First-principles data

Q: What does r2SCAN on r2SCAN+rVV10 geometries give for a surface Ta atom (bonded to H and 10 Ta, and to C and Al of the adsorbate; 0.1 Å above the adsorbate-free surface's top heavy atom) beside reacted AlMe3 (split into C2H5Al (on Ta), H (on Ta) and CH3 (on Ta)) on adsorbate-free Ta(110) (adsorbed at an areal density of 0.81/nm²) (remark: other products may be lower)?
A: The ground-state QTAIM charge of Ta is 0.36 e and the Bader charge of Ta with the core hole (hole charge included) is -0.40 e.